Calculated properties

- BiBa2SbO5 in P2_1: vdW-DF3-opt1 calculated band gap 1.82 eV
- Cu3RhTi4 in P4mm: rMS-RPBEl formation energy -0.27 eV per atom